Simulation summary

TaN (P-62m, #189), gold-for-nitrogen substitution
functional: RPBE on r2SCAN geometries
remark: not checked against measurements; may not be converged with the cell's size
dissolution energy of Au with bulk Au and N$_2$ as reference states: 8.61 eV

orthorhombic Ni$_2$Si (Pnma), substitutional chromium on the nickel site (CrNi), energetically preferred site among the inequivalent ones
functional: PBEsol on r2SCAN geometries
remark: not checked against measurements
dissolution energy of Cr with elemental bulk Cr and Ni as reference states: 1.13 eV

an extra Al atom in amorphous GeSe, charge +3, Fermi level at mid-gap, mean over cells' lowest sites
functional: DD-PBE0 on r2SCAN geometries
remark: not checked against measurements; a learned potential made the glass
E$_{sol}$ vs. isolated Al atom: -3.50 eV

tetragonal MoSi$_2$ (I4/mmm), Cl bound to the Si vacancy, Cl neighboring 5 Mo and 9 Si, vacancy creation included, reference states: Cl$_2$(g) for added Cl, elemental silicon for removed Si
functional: r2SCAN meta-GGA
remark: not checked against measurements; vacancy energies converge slowly with the cell's size in this crystal
energy of solution ΔE$_{sol}$ (ZPE not included): 3.70 eV
dissolution energy including zero-point vibrational energy: 3.73 eV

hexagonal NNb (P$\bar{6}$m2), substitutional antimony on the niobium site (SbNb)
functional: r2SCAN meta-GGA
remark: not checked against measurements
dissolution energy of Sb with elemental bulk Sb and Nb as reference states: 5.79 eV

non-crystalline LaAlO$_3$, one H2 molecule, lowest-energy site in one cell, centered 2.58 Å from the nearest atom of the pristine glass, shortest contact H–O 2.27 Å
functional: PBE0-D3(BJ) on r2SCAN+rVV10 geometries
remark: not checked against measurements; a learned potential made the glass
insertion energy (from the gas phase, negative when bound): -0.12 eV

H-free amorphous silicon oxycarbide (9% C) with one extra Co atom, defect charge 0, energetically preferred site of each cell, arithmetic mean over cells
functional: HSE06 on r2SCAN geometries
remark: not checked against measurements; the glass is a bond-switching model
E$_{sol}$ vs. isolated Co atom: -1.69 eV

trigonal NV$_2$ (P$\bar{3}$1m), substitutional beryllium on the vanadium site (Be$_{V}$), chemical potentials bounded by the elemental phases or spontaneous vacancy formation, competing compounds not considered
functional: r2SCAN meta-GGA
remark: not checked against measurements
dissolution energy of Be from bulk Be (V-rich): 1.90 eV
dissolution energy of Be from bulk Be (N-rich): 0.25 eV

an extra Ge atom in amorphous Ni50Ta50, relaxed from the largest voids, mean over sites
functional: RPBE on r2SCAN geometries
remark: not checked against measurements; a learned potential made the glass
solution energy referenced to bulk Ge: 0.00 eV
solution energy at the saddle point of the lowest-barrier hop, relative to bulk Ge: 1.10 eV

cubic Mo$_3$Si (Pm$\bar{3}$n), substitutional aluminum on the silicon site (AlSi), chemical potentials bounded by the elemental phases or spontaneous vacancy formation, competing compounds not considered
functional: PBEsol on r2SCAN geometries
remark: not checked against measurements
dissolution energy of Al from bulk Al (Mo-rich): -1.02 eV
dissolution energy of Al from bulk Al (Si-rich): 0.46 eV

AuAl2 (Fm-3m), Sc on Au's site
functional: optB86b-vdW on r2SCAN geometries
remark: not checked against measurements
dissolution energy of Sc with elemental bulk Sc and Au as reference states: 2.96 eV

Nb2N (P-31m), Pt on N's site, the lowest of the inequivalent sites, rich limits set by the pure elements or spontaneous vacancies, ignoring other compounds
functional: PBEsol on r2SCAN geometries
remark: not checked against measurements
dissolution energy of Pt from bulk Pt (Nb-rich): 3.97 eV
dissolution energy of Pt from bulk Pt (N-rich): 7.18 eV